DFT results

formula  symmetry  case  functional  remark  substitution energy [eV]
SnGe2SeTe2  P3m1  Sb substituting for Ge (3-fold site), 1 in 8  PBE  doubtful  0.7
HfSTe  P3m1  As substituting for S, 1 in 9  r²SCAN+D3(BJ)  -  2.0
MoPI  P6_3mc  point defect Se_{I}, 1 in every 8 substituted  r²SCAN+rVV10  -  -1.3
In2GaP3  P3m1  point defect Mg_{In} (site 2 of 2), 1 in every 8 substituted  PW91  doubtful: it includes the strain energy of another functional's geometry  0.1
stannite Cu2HgSiTe4  -  point defect B_{Si}, 1 in every 4 substituted  revTPSS  doubtful: it includes the strain energy of another functional's geometry  1.1
TaMoSe4  -  point defect Cl_{Se} (next to 1 Mo and 2 Ta) in a sheet, 1 in every 24 substituted  r2SCAN  doubtful: it includes the strain energy of another functional's geometry  -0.9
SnGeSeTe  R3m  I substituting for Te, 1 in 7  PBE  doubtful  0.2
TaMoCo3Ni3  Amm2  tantalum-site vanadium, 1 in every 4 substituted  PBE  doubtful: it includes the strain energy of another functional's geometry  0.5